First-principles data

Formula; Case; Functional; Remark; Result
amorphous InGaZnO4; "Ga atom (neighbours O at 1.86, 1.90, 1.92, 1.97 and 2.19 Å; nearest metal Ga at 2.75 Å; 4.51 Å from the defect) at an O vacancy holding one H (charge 0; as H on metal; the missing O was bonded to 2 Ga and 1 Zn; nearest metals Ga at 1.7 Å, Ga at 1.8 Å, Zn at 2.0 Å, Zn at 3.8 Å and In at 3.8 Å)"; HSE06 on r2SCAN geometries; "a learned potential made the glass; it may ionize in a larger cell; this form is never the stable one in HSE06"; "integrated s spin density within the atom's PAW sphere 0.002 electrons; p-electron spin moment of the atom within its PAW sphere 0.001 electrons; d-projected spin population within the atomic PAW sphere 0.001 electrons"
amorphous indium gallium zinc oxide with an atomic ratio of In:Ga:Zn = 2:3:1; "O atom (neighbours Ga at 1.86 Å (which has 4 O), Ga at 1.91 Å (3 O), In at 2.13 Å (5 O); 2.89 Å from the defect) at an O vacancy holding one H (charge 0; as H on metal; the missing O was bonded to 1 In, 2 Ga and 1 Zn; nearest metals Ga at 1.8 Å, Ga at 2.2 Å, In at 2.4 Å, Zn at 2.9 Å and Ga at 3.6 Å)"; LAK on r2SCAN geometries; "a learned potential made the glass; it may ionize in a larger cell; this form is never the stable one in HSE06"; "integrated s spin density within the atom's PAW sphere 0.007 electrons; p-electron spin moment of the atom within its PAW sphere 0.056 electrons"
amorphous indium gallium zinc oxide with an atomic ratio of In:Ga:Zn = 1:2:1; "O atom (neighbours Ga at 1.86 Å (which has 4 O), Ga at 1.92 Å (3 O), Ga at 1.93 Å (4 O); 2.87 Å from the defect) at an O vacancy holding one H (charge 0; as H on metal; the missing O was bonded to 1 In and 2 Ga; nearest metals Ga at 1.8 Å, Ga at 2.3 Å, Ga at 3.1 Å, In at 3.4 Å and Ga at 3.5 Å)"; DFT (r2SCAN); "a learned potential made the glass; this form is never the stable one in HSE06"; "integrated s spin density within the atom's PAW sphere 0.008 electrons; p-electron spin moment of the atom within its PAW sphere 0.048 electrons"
amorphous indium gallium zinc oxide with an atomic ratio of In:Ga:Zn = 1:4:1; "O atom (neighbours Zn at 1.85 Å (which has 4 O), Ga at 2.07 Å (4 O), In at 2.12 Å (5 O), In at 2.13 Å (6 O); 2.95 Å from the defect) at an O vacancy (charge +1; the missing O was bonded to 3 Ga; nearest metals Ga at 1.8 Å, Ga at 2.1 Å, Ga at 3.0 Å, Zn at 3.1 Å and Ga at 3.5 Å)"; DFT (r2SCAN); "a learned potential made the glass; this form is never the stable one in HSE06"; "integrated s spin density within the atom's PAW sphere 0.007 electrons; p-electron spin moment of the atom within its PAW sphere 0.030 electrons"
amorphous Ga2O3; "Ga atom (neighbours O at 1.77, 1.87, 1.88 and 1.89 Å; nearest metal Ga at 2.79 Å; 7.16 Å from the defect) at an O vacancy holding one H (charge 0; as H on metal; the missing O was bonded to 3 Ga; nearest metals Ga at 2.0 Å, Ga at 2.1 Å, Ga at 2.1 Å, Ga at 3.0 Å and Ga at 3.2 Å)"; LAK on r2SCAN geometries; "a learned potential made the glass; this form is never the stable one in HSE06"; "integrated s spin density within the atom's PAW sphere 0.002 electrons; p-electron spin moment of the atom within its PAW sphere 0.002 electrons; d-projected spin population within the atomic PAW sphere 0.001 electrons"
amorphous indium gallium zinc oxide with an atomic ratio of In:Ga:Zn = 1:1:2; "O atom (neighbours Ga at 1.87 Å (which has 4 O), Zn at 1.95 Å (4 O), In at 2.11 Å (3 O); 3.5 Å from the defect) at an O vacancy holding one H (charge 0; as H on metal; the missing O was bonded to 1 In, 1 Ga and 2 Zn; nearest metals In at 1.6 Å, Zn at 2.3 Å, Zn at 2.4 Å, Ga at 2.4 Å and Ga at 3.5 Å)"; HSE06 on r2SCAN geometries; "a learned potential made the glass; this form is never the stable one in HSE06"; "integrated s spin density within the atom's PAW sphere 0.008 electrons; p-electron spin moment of the atom within its PAW sphere 0.068 electrons"
amorphous In-Ga-Zn oxide (In:Ga:Zn = 5:1:6); "O atom (neighbours Zn at 2.03 Å (which has 4 O), In at 2.14 Å (3 O), In at 2.17 Å (5 O), In at 2.21 Å (6 O); 3.26 Å from the defect) at an O vacancy with one H 2.7 Å away (charge 0; as H on metal; the missing O was bonded to 2 In and 2 Zn; the metals nearest to the vacant site are In at 2.0 Å, Zn at 2.0 Å, In at 2.2 Å, Zn at 2.7 Å and Ga at 3.6 Å)"; HSE06 on r2SCAN geometries; "a learned potential made the glass; this form is never the stable one in HSE06"; "integrated s spin density within the atom's PAW sphere 0.005 electrons; p-electron spin moment of the atom within its PAW sphere 0.043 electrons"
amorphous Ga-Zn oxide (Ga:Zn = 1:5); "Zn atom (neighbours O at 1.93, 1.95, 1.97 and 2.07 Å; nearest metal Zn at 2.71 Å; 3.67 Å from the defect) at an O vacancy holding one H (charge 0; as H on metal; the missing O was bonded to 4 Zn; nearest metals Zn at 1.8 Å, Zn at 1.9 Å, Zn at 2.1 Å, Zn at 2.4 Å and Zn at 3.6 Å)"; DFT (r2SCAN); "a learned potential made the glass; this form is never the stable one in HSE06"; "integrated s spin density within the atom's PAW sphere 0.003 electrons; p-electron spin moment of the atom within its PAW sphere 0.002 electrons; d-projected spin population within the atomic PAW sphere 0.000 electrons"